| formula | case | functional | remark | result |
|---|---|---|---|---|
| hydroxylated m-HfO2(-111) (2.3 terminal OH and 2.3 μ-OH per nm²) | band of the O-H stretch of OH bonded to Hf (one mode per cell) at the reacting site before the step O-H* + GaEt3 → O-GaEt2* + C2H6, in-plane cell area of 1.3 nm² | PBEsol | not checked against measurements; rough, from few k-points | infrared intensity (per cell, summed over both in-plane directions) 9.7 km/mol |
| bare (111)-oriented Ir | band of the in-plane vibration of H bonded to three Ir (the lower in wavenumber of 2 such; one mode per cell) at the reacting site before the step F* + H* → HF (earlier: HF dissociates at a bond to H), in-plane cell area of 1.0 nm² | r2SCAN+rVV10 | not checked against measurements | infrared intensity (per cell, field normal to the surface) 0.0 km/mol |